Co(Me-AMD)2/SiH4 thermal ALD process for CoSi2 on Si-terminated CoSi2(111), doses: 10 Pa for 2 s then 100 Pa for 10 s, with 5 s purges, Me-amd: N,N'-dimethylacetamidinate
functional: a mean-field microkinetic model on RPBE//rev-vdW-DF2 (worse than guessing on published processes)
remark: this model missed its lab check; growth from the precursor alone may be false; the precursor already loosens a ligand as it lands; the model has no sink for the precursor's carbon, so any that stays limits growth; no growth of CoSi2, with solid C favoured; that may be false, as this functional puts deposition too far uphill
net Co growth per cycle at 100 °C: 0.00 atoms/nm²